Calculated properties

compound & case & functional & remark & principal ²⁹Si hyperfine value (smallest in size) [MHz] & principal ²⁹Si hyperfine value (middle in size) [MHz] & principal ²⁹Si hyperfine value (largest in size) [MHz] \\
\hline
silicon-I & indium–vacancy defect pair (In$_{Si}$–V$_{Si}$), charge -2, spin 1/2, about C2h symmetry, nucleus: Si with 4 Si at 2.36 to 2.38 Å, 3.94 Å from the atom with the most spin, mean of 4 alike & HSE06 & the isotropic part lacks core polarization & -7.95 & -8.15 & -12.4 \\